DFT results

crystal	system	theory	remark	result
clean Si(001)-(2×1)	reaction Si2H6(g) → Si2H5* + H* (dissociative adsorption) at neighbouring atoms of two dimers in one row (bare Si and bare Si), surface cell area 2.36 nm²	transition-state theory on rev-vdW-DF2//r²SCAN+rVV10	r2SCAN+rVV10 missed its lab check on barriers	log10 of the rate of crossing the barrier in s⁻¹ (from the gas at 1 Torr, per free site, 400 °C) 3.7; log10 of the rate of crossing the barrier in s⁻¹ (from the gas at 1 Torr, per free site, 600 °C) 3.1; log10 of the rate of crossing the barrier in s⁻¹ (from the gas at 1 Torr, per free site, 800 °C) 2.8; log10 of the rate of crossing the barrier in s⁻¹ (from the gas at 1 Torr, per free site, 1000 °C) 2.6; log10 of the rate constant of crossing the barrier in s⁻¹ (from the adsorbed state, 400 °C) 10.3; log10 of the rate constant of crossing the barrier in s⁻¹ (from the adsorbed state, 600 °C) 10.6
α-quartz SiO2(0001) at a coverage of 9.7 F nm⁻²	etch step (*O)2SiF2 + CHF3(g) → (*O)SiF3 + *OCHF2 (CHF3 breaking the Si-O back bond), 1.44 nm² supercell	transition-state theory on HSE06-D3(BJ)//r²SCAN+rVV10 with a CCSD(T) cluster correction	r2SCAN+rVV10 missed its lab check on barriers	log10 of the rate of crossing the barrier in s⁻¹ (from the gas at 1 Torr, per free site, 25 °C) -53.1; log10 of the rate of crossing the barrier in s⁻¹ (from the gas at 1 Torr, per free site, 250 °C) -29.9; log10 of the rate of crossing the barrier in s⁻¹ (from the gas at 1 Torr, per free site, 600 °C) -17.4; log10 of the rate constant of crossing the barrier in s⁻¹ (from the adsorbed state, 25 °C) -44.5
Si0.5Ge0.5(100)-(2×1), with one H on each dimer atom	etch step (*Ge)(*GeH)(*Si)SiH + HF(g) → (*Ge)(*Si)SiHF + *GeH2 (HF breaking the Si-Ge dimer bond), at a site where one Si atom starts bonded to H at 1.49, Si at 2.36, Ge at 2.40, Ge at 2.45 Å, 1.22 nm² cell	transition-state theory on ωB97M-V//r²SCAN+rVV10	r2SCAN+rVV10 missed its lab check on barriers; one random arrangement of the alloy	log10 of the rate of crossing the barrier in s⁻¹ (from the gas at 1 Torr, per free site, 25 °C) -19.9; log10 of the rate of crossing the barrier in s⁻¹ (from the gas at 1 Torr, per free site, 250 °C) -9.9; log10 of the rate of crossing the barrier in s⁻¹ (from the gas at 1 Torr, per free site, 600 °C) -4.5; log10 of the rate constant of crossing the barrier in s⁻¹ (from the adsorbed state, 25 °C) -14.0; log10 of the rate constant of crossing the barrier in s⁻¹ (from the adsorbed state, 250 °C) -2.8
Cl-passivated Ge(111)	reaction SiH2Cl2(g) + Cl* → H* + SiHCl3(g) (exchange with a surface group; the two bonds swap partners) at a surface Ge atom, surface cell area 1.25 nm²	transition-state theory on r²SCAN+rVV10	not checked against measurements	log10 of the rate of crossing the barrier in s⁻¹ (from the gas at 1 Torr, per free site, 300 °C) -13.6; log10 of the rate of crossing the barrier in s⁻¹ (from the gas at 1 Torr, per free site, 400 °C) -11.4; log10 of the rate of crossing the barrier in s⁻¹ (from the gas at 1 Torr, per free site, 500 °C) -9.8; log10 of the rate constant of crossing the barrier in s⁻¹ (from the adsorbed state, 300 °C) -4.7; log10 of the rate constant of crossing the barrier in s⁻¹ (from the adsorbed state, 400 °C) -2.3; log10 of the rate constant of crossing the barrier in s⁻¹ (from the adsorbed state, 500 °C) -0.6